Within LDA (VWN), rhombohedral Sn3GeTe4 [R3m, no. 160] (remark: doubtful: it includes the strain energy of another functional's geometry) is found to have a mixing energy relative to GeTe and SnTe in the R3m structure of 17.52 meV per atom.